Simulation summary

According to DD-PBE0 on HSE06 geometries, interstitial Ti (Tiᵢ) in c-silicon (charge +2, spin 1, about C3v symmetry, nucleus: Si with 4 Si at 2.35 to 2.36 Å, 4.51 Å from the atom with the most spin, mean of 6 alike) (remark: the isotropic part lacks core polarization) has an isotropic HFCC of ²⁹Si of -5.36 MHz and a ²⁹Si dipolar hyperfine coupling T (A∥ = a_iso + 2T) of -0.21 MHz.